{"compound": "gas-phase dissociation Ti(NMe2)3(O2CH) → Ti(NMe2)3 + O2CH", "method": "r²SCAN-D4//ωB97X-D3(BJ)", "remark": "not checked against measurements", "bond cleavage energy at 0 K [eV]": 4.90}
{"compound": "β-Si₃N₄(0001) slab with 6.0 NH₂ and 6.0 NH surface sites per nm²", "system": "reaction N-H* + SiMe2Cl2 → N-SiMe2Cl* + HCl (first ligand exchange), slab area 1.50 nm² per cell", "method": "RPBE//r²SCAN+rVV10", "remark": "r2SCAN+rVV10 missed its lab check on barriers; other bonds change too", "reverse activation energy relative to the adsorbed products [eV]": 1.22, "largest energy rise from any state to any later state along the reaction coordinate, including product desorption [eV]": 1.43}
{"compound": "amorphous oxide of In and Ga in the atomic ratio 2:1", "system": "In atom (bonded to 5 O and 1 H; to 6 O without the defect; 2.17 Å from the defect) at an O vacancy holding one H (charge +1; as H on metal; the missing O was bonded to 2 In and 1 Ga; nearest metals Ga at 1.9 Å, In at 2.1 Å, In at 2.2 Å, In at 3.4 Å and In at 3.6 Å)", "method": "HSE06 on r²SCAN geometries", "remark": "such values missed their lab check, which had only other elements; a learned potential made the glass", "indium-115 quadrupolar coupling C_Q [MHz]": -340}
{"compound": "amorphous InGaZnO4 of low density (4.75 g/cm³)", "system": "O atom (bonded to 2 In and 1 Ga; 2.55 Å from the defect) at an O vacancy holding one H (charge -1; as H on metal; the missing O was bonded to 3 In; nearest metals In at 1.7 Å, In at 1.7 Å, In at 2.2 Å, Zn at 3.1 Å and Zn at 3.3 Å)", "method": "LAK on r²SCAN geometries", "remark": "such values missed their lab check; a learned potential made the glass; it may ionize in a larger cell; metals trap two of the electrons, and in HSE06 such forms are almost never as stable as charge +1", "¹⁷O NMR quadrupolar coupling parameter C_Q [MHz]": 3.66}
{"compound": "first intermediate in the aqueous oxidation of the Ge-Si bond of GeH2(OH)-SiH3 (a cluster model of SiGe) by H2O2 with HCl", "system": "3 further explicit waters, etchant at 1 mol/L, its parts already together, multistep oxidation; at this point: with the bond whole", "method": "B3LYP-D4/C-PCM", "Ge–Si distance to the leaving group [Å]": 2.682}
{"compound": "Q³ α-cristobalite SiO₂(101) surface (4.9 SiOH nm⁻²)", "system": "those unreacted O-H bonds that were held in place (7 per cell) around the step O-MoCl4* + NH3 → O-MoCl3(NH2)* + HCl (earlier: MoCl5 binds at O-H and loses Cl as HCl), supercell cross-section 1.6 nm²", "method": "finite-field PBEsol", "remark": "not checked against measurements; each bond is taken as a local mode", "total stretching-mode intensity IIR before the reaction step (surface-normal field) [km/mol]": 323}
{"compound": "the reaction CH3OH* → CH2OH* + H* on Ru(10-15) precovered with 5.9 C2H5 per nm²", "system": "1.35 nm² cell", "method": "RPBE//rev-vdW-DF2", "remark": "the layer has a lower arrangement that the search missed; the barrier may be too high, as the path starts above the reactants' lowest state; the layer rearranges into a higher form than its reference, and a lower one may exist; the search may have missed a lower arrangement of the layer; the reactant is unbound in this method, so this means little", "activation energy from the adsorbed reactant [eV]": 1.47}
{"compound": "monoclinic hafnium oxide", "system": "defect pair of substitutional Ba on the Hf site and the H interstitial, M_tot = 0 μ_B at q = +1, M_tot = 1 μ_B at q = 0", "method": "DD-r²SCAN", "remark": "one charge is never the lowest (negative U)", "(0/+1) donor level above the valence band [eV]": 1.79, "(0/+1) donor level below the conduction band [eV]": 4.79}
{"compound": "Al₇BN₈", "space_group": "No. 8", "system": "substitutional Fe on the B site, ordered alloy", "method": "r²SCAN", "m_loc(Fe), q = 0, PAW-sphere projection [μ_B]": 3.90, "m_loc(Fe), q = -1, PAW-sphere projection [μ_B]": 3.45}
{"compound": "iridium (Ir)", "space_group": "No. 225", "system": "random distribution of Zn on the Ir sublattice, 2.9 for every 100 atomic sites of the perfect crystal", "method": "GGA-PBEsol", "Fermi-level DOS per atom [states/(eV atom)]": 0.88}
{"compound": "B on a lattice site of the Σ5 (310) symmetric tilt boundary with [001] tilt axis in diamond-cubic Si", "system": "solute on the Si sublattice 3.6 Å from the boundary plane, charge state -1, coverage one atom per 0.94 nm²", "method": "r²SCAN", "remark": "not checked against measurements; no finite-size charge correction", "E_seg relative to a substitutional site in bulk Si (negative if bound) [eV]": 0.02}
{"compound": "polar orthorhombic (Pca21) Hf0.5Zr0.5O2 with Y on 3.12% of the cation sites and F on 1.56% of the anion sites", "system": "stress-free, one quasi-random Zr16Hf15YO63F cell", "method": "r²SCAN+rVV10", "effective coordination of Y atoms": 6.9, "average length of bonds to Y [Å]": 2.246, "effective coordination of Hf atoms": 6.8, "average length of bonds to Hf [Å]": 2.133, "effective coordination of Zr atoms": 6.7, "average length of bonds to Zr [Å]": 2.146}